At the r2SCAN meta-GGA level, interstitial O near the interface of amorphous HfO2 on amorphous InGaZn4O7 (0.5 Å into the amorphous InGaZn4O7 from interface 1, bonded to 2 O at charge +2, bonded to 2 Hf + 1 Zn at charge -2) (remark: one site in one model; shallow levels aren't counted; includes a wider rearrangement of the stack; the defect moves or rebonds away from this site; its depth differs with its charge) shows a stable charge with the Fermi level at the VBM of amorphous InGaZn4O7 of 2 e and a stable charge with the Fermi level at the CBM of amorphous InGaZn4O7 of -2 e.
At the HSE06 hybrid DFT level, near-interfacial V_O defect with one N atom added, a-Al<sub>2</sub>O<sub>3</sub> on a-InGaZn<sub>4</sub>O<sub>7</sub> (1.9 Å into the a-Al<sub>2</sub>O<sub>3</sub> from interface 1) (remark: one site in one model; shallow levels aren't counted; includes a wider rearrangement of the stack; a more oxidized form may be more stable) shows a stable charge with the Fermi level at the VBM of amorphous InGaZn4O7 of 5 e.